DFT results

## one N atom on free-standing monolayer h-BN with a four-atom hole (one N and its three neighbours) whose 6 rim atoms are replaced by O, at the transition state for passing through
r2SCAN+rVV10 results
remark: changing places with one of the sheet's atoms may be far easier
d<sub>⊥</sub> from the sheet midplane: 0.01 Å
N Bader charge: -0.04 e
magnetic moment in the PAW sphere of N: 2.06 Bohr magnetons
closest N···O contact distance between guest and sheet: 2.57 Å
closest N···B contact distance between guest and sheet: 2.93 Å
largest atomic shift in the 2D host lattice: 0.03 Å

## NiSi (Pnma, #62), free-standing (001) slab, 1.11 nm thick,, 16 atomic layers, both faces Si-terminated and cut 0.59 Å above the next Ni layer, with 5.9 O atoms/nm² adsorbed in an ordered layer on the top face
PBEsol on rescaled r2SCAN geometries results
remark: not checked against measurements
[E(slab + n O) − E(slab) − (n/2) E(O<sub>2</sub>)]/n without ZPE: -2.99 eV

## amorphous In-Ga oxide (In:Ga = 2:1), Ga atom (with a share of the trapped electrons; neighbours O at 1.88, 1.91, 1.95 and 2.11 Å; nearest metal Ga at 2.49 Å; 2.09 Å from the defect) at an O vacancy holding one H (charge -1; as H on metal; the missing O was bonded to 2 In and 2 Ga; nearest metals In at 1.9 Å, Ga at 2.1 Å, In at 2.2 Å, Ga at 2.3 Å and Ga at 3.4 Å)
r2SCAN results
remark: a learned potential made the glass; it may ionize in a larger cell; metals trap two of the electrons, and in HSE06 such forms are almost never as stable as charge +1; includes a lasting rearrangement of the glass
Δn<sub>s</sub> in the atomic sphere relative to the same atom without the defect: 0.07

## zinc-blende CdTe (F-43m), Ru on Cd's site
r2SCAN+rVV10 with HSE06 band edges results
most positive stable charge state: 2 e
lower end of the stable charge-state range: -1 e

## Al<sub>3</sub>Ni<sub>2</sub> (P-3m1, #164), free-standing [0001] NW (diameter 0.42 nm), 5 atoms per repeat, as Al3Ni2
r2SCAN results
remark: magnetic here, unlike the bulk, perhaps spuriously
average bond length change upon relaxation from the ideal cut: -3.7 %
maximum transverse internuclear separation d<sub>max</sub> in the wire: 2.3 Å

## fluorite CaF<sub>2</sub>, Cr<sub>i</sub> center
r2SCAN with HSE06 band edges results
remark: a lower state may be missing; an unsure finite-size correction
ZPL (h⁺ capture at q = +1): 5.72 eV
structural relaxation energy after a defect of charge +1 captures a hole: 2.21 eV
⟨ħω⟩ (h⁺ capture, initial q = +1): 46 meV
lower-bound Huang-Rhys factor for capture of a hole by the defect with charge +1: 47.9
classical barrier for nonradiative hole capture in charge state +1: 1.39 eV
full width at half maximum of the emission band at 300 K for hole capture at charge +1: 0.89 eV

## layered hexagonal (held flat) GaN with Lu on 33.3% of the cation sites, clamped to the wurtzite phase's (0001) plane at -1% biaxial strain, one quasi-random Ga32Lu16N48 cell
PBEsol results
remark: not checked against measurements
energy relative to the wurtzite film: 375.4 meV per formula unit

## Si, Zn<sub>Si</sub>-Ni<sub>i</sub>, charge -1, spin 1/2, about Cs symmetry, nucleus: Zn with 4 Si at 2.31 to 2.52 Å and 1 Ni at 2.38 Å, part of the defect, 2.38 Å from the atom with the most spin
PBEsol on HSE06 geometries results
remark: the isotropic part lacks core polarization
⁶⁷Zn Fermi contact parameter a: -0.65 MHz
b(⁶⁷Zn) (hyperfine convention A∥ = a + 2b): 5.88 MHz